Calculated properties

compound  system  method  remark  short lattice constant of the pseudocubic cell [angstrom]  intermediate edge length of the pseudocubic cell [angstrom]  longest pseudocubic axis [angstrom]
Tm-doped tetragonal (P42/nmc) ZrO$_2$ with Tm on 6.25% of cation sites and compensating vacancies on 1.56% of O sites  no applied stress, one SQS realization with cell contents Zr$_{30}$Tm$_2$O$_{63}$  DFT-LDA  not checked against measurements  5.042  5.049  5.094
Sn-doped antipolar orthorhombic Pbca HfO$_2$ with 6.25% of the cation sites occupied by Sn  ε$_{xx}$ = ε$_{yy}$ = +2% referred to the polar phase's (111) plane, this phase's own lowest-energy orientation, one SQS realization, Hf$_{30}$Sn$_2$O$_{64}$  DFT (PBEsol)  not checked against measurements  5.046  5.085  5.265
antipolar orthorhombic (Pbca) ZrO2 with Mg on 6.25% of the cation sites and Ta on 12.5% of the cation sites  stress-free, one quasi-random Zr26Ta4Mg2O64 cell  r2SCAN+rVV10  not checked against measurements  5.004  5.059  5.230
Ca:HfO$_2$, monoclinic P21/c, with Ca on 3.12% of cation sites, compensating V_O on 1.56% and uncompensated V_O on 3.12% of O sites  no applied stress, one SQS realization with cell contents Hf$_{31}$CaO$_{61}$  DFT-LDA  not checked against measurements; only r2SCAN+rVV10 found the lowest electronic state  5.051  5.137  5.214
polar Pca2₁ HfO$_2$ containing In on 6.25% of cation sites together with compensating O-site vacancies on 1.56% of O sites  ε$_{xx}$ = ε$_{yy}$ = 0% referred to the polar phase's (001) plane, this phase's own lowest-energy orientation, one SQS realization, Hf$_{30}$In$_2$O$_{63}$  DFT-LDA  not checked against measurements  4.987  5.017  5.184
In-doped antipolar orthorhombic Pbca ZrO$_2$ with 6.25% In on the cation sites and 1.56% charge-compensating O vacancies on the O sites  ε$_{xx}$ = ε$_{yy}$ = -2% referred to the polar phase's (111) plane, this phase's own lowest-energy orientation, one SQS realization, Zr$_{30}$In$_2$O$_{63}$  DFT (PBEsol)  not checked against measurements  5.004  5.058  5.210
magnesium and niobium co-doped tetragonal-phase ZrO$_2$ (P42/nmc), at 6.25% and 12.5% of cation sites, respectively  no applied stress, one SQS realization with cell contents Zr$_{26}$Nb$_4$Mg$_2$O$_{64}$  r2SCAN meta-GGA  not checked against measurements  5.065  5.076  5.235
tetragonal (P42/nmc) Hf0.5Zr0.5O2 with Ta on 12.5% of the cation sites and N on 6.25% of the anion sites  stress-free, one quasi-random Hf14Zr14Ta4O60N4 cell  r2SCAN+rVV10  not checked against measurements; the tetragonal cell is distorted, and is tetragonal only on average; the atoms moved further after the cell was relaxed, which leaves some stress  5.059  5.068  5.208
monoclinic (P21/c) ZrO2 with Nd on 6.25% of the cation sites and compensating vacancies on 1.56% of the O sites  clamped to the polar phase's (111) plane at +2% biaxial strain, in its own lowest orientation, one quasi-random Zr30Nd2O63 cell  DFT (PBEsol)  not checked against measurements  4.994  5.148  5.351
monoclinic (P21/c) Hf0.5Zr0.5O2 with Al on 6.25% of the cation sites, Ti on 3.12% of the cation sites and compensating vacancies on 1.56% of the O sites  stress-free, one quasi-random Zr15Hf14Al2TiO63 cell  DFT-LDA  not checked against measurements  5.055  5.114  5.231
tetragonal polymorph of ZrO$_2$ (P42/nmc) with tin replacing 6.25% of the host cations  ε$_{xx}$ = ε$_{yy}$ = -2% referred to the polar phase's (111) plane, this phase's own lowest-energy orientation, one SQS realization, Zr$_{30}$Sn$_2$O$_{64}$  DFT (PBEsol)  not checked against measurements; the tetragonal cell is distorted, and is tetragonal only on average  5.139  5.146  5.248
tetragonal (P42/nmc) HfO2 with Y on 6.25% of the cation sites and P on 6.25% of the cation sites  stress-free, one quasi-random Hf28Y2P2O64 cell  DFT-LDA  not checked against measurements; the tetragonal cell is distorted, and is tetragonal only on average  5.015  5.050  5.114
polar Pca2₁ Hf$_{0.5}$Zr$_{0.5}$O$_2$ containing Ba on 3.12% of cation sites together with compensating O-site vacancies on 1.56% of O sites  ε$_{xx}$ = ε$_{yy}$ = +2% referred to the polar phase's (001) plane, this phase's own lowest-energy orientation, one SQS realization, Zr$_{16}$Hf$_{15}$BaO$_{63}$  DFT (PBEsol)  not checked against measurements  4.983  5.138  5.368
tetragonal (P42/nmc) HfO2 with Al on 6.25% of the cation sites and Mo on 3.12% of the cation sites  stress-free, one quasi-random Hf29Al2MoO64 cell  r2SCAN+rVV10  not checked against measurements; the tetragonal cell is distorted, and is tetragonal only on average  5.034  5.051  5.225
monoclinic Hf$_{0.75}$Zr$_{0.25}$O$_2$, space group P21/c, with Ge substituted on 6.25% of the cation sublattice  no applied stress, one SQS realization with cell contents Hf$_{23}$Zr$_7$Ge$_2$O$_{64}$  DFT-LDA  not checked against measurements  5.045  5.103  5.248
monoclinic (P21/c) HfO2 with Pr on 18.8% of the cation sites and compensating vacancies on 4.69% of the O sites  stress-free, one quasi-random Hf26Pr6O61 cell  DFT-LDA  not checked against measurements  5.149  5.202  5.271
t-phase (P42/nmc) HfO$_2$ with Sr dopants on 3.12% of cation sites and both compensating (1.56%) and uncompensated (1.56%) vacancies on the O sublattice  no applied stress, one SQS realization with cell contents Hf$_{31}$SrO$_{62}$  r2SCAN meta-GGA  not checked against measurements; the tetragonal cell is distorted, and is tetragonal only on average  5.091  5.093  5.164
antipolar orthorhombic (Pbca) Hf$_{0.5}$Zr$_{0.5}$O$_2$ co-doped with 9.38 cat.% La and 9.38 cat.% P  no applied stress, one SQS realization with cell contents Hf$_{13}$Zr$_{13}$La$_3$P$_3$O$_{64}$  r2SCAN+rVV10  not checked against measurements  5.106  5.121  5.314
m-phase (P21/c) ZrO$_2$ containing 6.25 at.% Al on a cation basis and compensating V_O on 1.56% of the O sites, with Al successively filling adjacent cation planes parallel to (001) of the polar phase  Zr$_{30}$Al$_2$O$_{63}$ supercell, zero stress  DFT-LDA  not checked against measurements  5.074  5.146  5.240
barium and tungsten co-doped HfO$_2$, monoclinic P21/c polymorph, 3.12% and 3.12% of cation sites respectively  no applied stress, one SQS realization with cell contents Hf$_{30}$BaWO$_{64}$  HSE06 hybrid DFT  not checked against measurements  5.155  5.191  5.321
germanium and cerium co-doped tetragonal-phase Hf$_{0.5}$Zr$_{0.5}$O$_2$ (P42/nmc), at 3.12% and 3.12% of cation sites, respectively  no applied stress, one SQS realization with cell contents Hf$_{15}$Zr$_{15}$GeCeO$_{64}$  DFT-LDA  not checked against measurements  5.024  5.037  5.094
Mg-doped antipolar orthorhombic Pbca Hf$_{0.5}$Zr$_{0.5}$O$_2$ with 6.25% Mg on the cation sites and 3.12% charge-compensating O vacancies on the O sites  ε$_{xx}$ = ε$_{yy}$ = +2% referred to the polar phase's (001) plane, this phase's own lowest-energy orientation, one SQS realization, Hf$_{15}$Zr$_{15}$Mg$_2$O$_{62}$  r2SCAN+rVV10  not checked against measurements  4.943  5.146  5.324
Gd-doped antipolar orthorhombic Pbca HfO$_2$ with 12.5% Gd on the cation sites and 3.12% charge-compensating O vacancies on the O sites  ε$_{xx}$ = ε$_{yy}$ = 0% referred to the polar phase's (111) plane, this phase's own lowest-energy orientation, one SQS realization, Hf$_{28}$Gd$_4$O$_{62}$  r2SCAN+rVV10  not checked against measurements  5.053  5.124  5.234
yttrium and vanadium co-doped HfO$_2$, monoclinic P21/c polymorph, 9.38% and 9.38% of cation sites respectively  no applied stress, one SQS realization with cell contents Hf$_{26}$Y$_3$V$_3$O$_{64}$  r2SCAN+rVV10  not checked against measurements  5.095  5.147  5.327